We ran ωB97M-V//ωB97X-D3(BJ) on gaseous SnF4(thf) (name: tetrafluoro(tetrahydrofuran)tin) and found that its Sn 5s share of the extra electron's orbital in the fragmented anion is 43 %, its F 2p share of the extra electron's orbital in the fragmented anion is 33 %, its Sn 5p share of the extra electron's orbital in the fragmented anion is 18 %, its share of the extra electron's orbital in the fragmented anion that lies outside the free atoms' occupied shells is 5 % and its root-mean-square radius of the extra electron's orbital in the fragmented anion is 1.8 Å.